Tm2Cr2C3 (space group C2/m)
functional: DFT (r2SCAN)
shear modulus: 85 GPa
Young's modulus: 218 GPa